hydrogen–oxygen-vacancy complex in the vicinity of the Si(001)–Si4O5N2 interface, 1.5 Å into the a-Si4O5N2 from interface 1 by r2SCAN (remark: one site in one model; the passivant doesn't stay bonded at the defect; not checked against measurements) => H dissociation energy to an interstitial site 4.3 Å into a-Si4O5N2, EF at the Si VBM (positive if bound) 0.92 eV, hydrogen binding energy relative to the interstitial 4.3 Å inside amorphous Si4O5N2, with the Fermi level at the middle of the Si band gap (positive if bound) 0.84 eV, Eb (>0 bound) vs. interstitial H at 4.3 Å in a-Si4O5N2, EF = E_CBM(Si) 0.67 eV